First-principles data

compound & case & method & remark & infrared (IR) absorption intensity lost per simulation cell, as for one line of the same height [km/mol] \\
\hline
amorphous InGaZnO4 with 6.9 OH per nm² & loss peak (mostly the Si-H stretch of SiH2 bonded to N and O; the higher in wavenumber of 2 such) in the infrared difference spectrum (after less before, reacting groups only, field normal to the surface, 20 cm-1 line width) of the step O-H* + O-SiH2(NHtBu)* → (O)2SiH2* + tBuNH2 (earlier: SiH2(NHtBu)2 binds at O-H and loses NHtBu as tBuNH2), 1.2 nm² cell & r2SCAN+rVV10 & not checked against measurements; one small patch, and a learned potential made the glass; the product may have lower forms & 31 \\
otherwise clean Si0.75Ge0.25(001)-2×1 & loss peak (mostly the Si-H stretch of SiH bonded to three Si) in the infrared difference spectrum (after less before, reacting groups only, field normal to the surface, 20 cm-1 line width) of the step Cl* + H* → HCl(g) (at the two atoms of one dimer (Si-Cl and Si-H)), cell area 2.4 nm² & r2SCAN+rVV10 & not checked against measurements; the product may have lower forms & 12 \\
SiO$_2$ (amorphous, surface OH: 4.1 nm⁻²) & loss peak (mostly the O-H stretch of hydrogen-bonded OH bonded to Si) in the infrared difference spectrum (after less before, reacting groups only, field normal to the surface, 20 cm-1 line width) of the step O-H* + SiMe3(NEt2) → O-SiMe2(NEt2)* + CH4, cell area 1.5 nm² & r2SCAN+rVV10 & not checked against measurements; one small patch, and a learned potential made the glass; the product may have lower forms & 12 \\
H-terminated Si(100)-(2×1) (one H per dimer atom) & loss peak (mostly the Si-H stretch of SiH bonded to three Si) in the infrared difference spectrum (after less before, reacting groups only, field normal to the surface, 20 cm-1 line width) of the step Si-H* + Ir(acac)3 → Si-Ir(acac)2* + Hacac, cell area 1.2 nm² & r2SCAN+rVV10 & not checked against measurements; the product may have lower forms & 88 \\
(0001)-oriented hexagonal La$_2$O$_3$ with a hydroxylated surface (OH coverage: 10.0 nm⁻²) & loss peak (mostly the O-H stretch of weakly hydrogen-bonded OH bonded to three La; the higher in wavenumber of 2 such) in the infrared difference spectrum (after less before, reacting groups only, field normal to the surface, 20 cm-1 line width) of the step O-H* + O-HfCl3* → (O)2HfCl2* + HCl (earlier: HfCl4 binds at O-H and loses Cl as HCl), cell area 1.2 nm² & r2SCAN+rVV10 & not checked against measurements; one of several forms of this termination; the product may have lower forms & 36 \\